Simulation summary

PBEsol run on Al2AsSb (R3m) finished: formation energy per atom = -0.24 eV/atom